Computed values

- SrRhPtGe2 (space group P4/nmm): r2SCAN meta-GGA unscreened plasma energy of free electrons 4.06 eV, least unscreened plasma energy over polarisations 2.90 eV, lowest plasmon 13.41 eV, plasmonic quality −ε1/ε2 at 633 nm 0.54, sunlight absorbed by an opaque piece 39 %, daylight through a 10 nm film 32 %
- tetragonal Sc₂Mg₂Ag₂AuTl (space group P-4m2): r2SCAN meta-GGA unscreened plasma energy of free electrons 4.61 eV, least unscreened plasma energy over polarisations 4.38 eV, lowest plasmon 11.25 eV, plasmonic quality −ε1/ε2 at 633 nm 0.35, sunlight absorbed by an opaque piece 40 %, daylight through a 10 nm film 40 %
- tetragonal Sr₂Zn₃GaSn₄ (space group P-4m2): r2SCAN meta-GGA unscreened plasma energy of free electrons 5.08 eV, least unscreened plasma energy over polarisations 1.30 eV, lowest plasmon 12.30 eV, sunlight absorbed by an opaque piece 40 %, daylight through a 10 nm film 18 %, width of hyperbolic range 0.79 eV
- tetragonal La₃YCu₄ (space group P4/mmm): r2SCAN meta-GGA unscreened plasma energy of free electrons 4.92 eV, least unscreened plasma energy over polarisations 4.25 eV, lowest plasmon 11.63 eV, plasmonic quality −ε1/ε2 at 633 nm 0.19, sunlight absorbed by an opaque piece 41 %, daylight through a 10 nm film 33 %
- CaCu2Zn (space group P63/mmc): r2SCAN meta-GGA unscreened plasma energy of free electrons 6.56 eV, least unscreened plasma energy over polarisations 4.25 eV, lowest plasmon 4.24 eV, width of clear window above plasmon 0.00 eV, plasmonic quality −ε1/ε2 at 633 nm 3.4, sunlight absorbed by an opaque piece 23 %
- Ni5GaAl2 (space group I4/mmm): r2SCAN meta-GGA unscreened plasma energy of free electrons 5.01 eV, least unscreened plasma energy over polarisations 4.43 eV, lowest plasmon 17.11 eV, plasmonic quality −ε1/ε2 at 633 nm 0.29, sunlight absorbed by an opaque piece 40 %, daylight through a 10 nm film 33 %
- Th3Au4 (space group R-3): r2SCAN meta-GGA unscreened plasma energy of free electrons 2.20 eV, least unscreened plasma energy over polarisations 1.99 eV, lowest plasmon 12.92 eV, plasmonic quality −ε1/ε2 at 633 nm 0.49, sunlight absorbed by an opaque piece 37 %, daylight through a 10 nm film 29 %
- orthorhombic Nb₁₀Ga₃Sn₃ (space group Fmm2): r2SCAN meta-GGA unscreened plasma energy of free electrons 2.87 eV, least unscreened plasma energy over polarisations 2.30 eV, lowest plasmon 19.08 eV, sunlight absorbed by an opaque piece 43 %, daylight through a 10 nm film 21 %, width of hyperbolic range 0.00 eV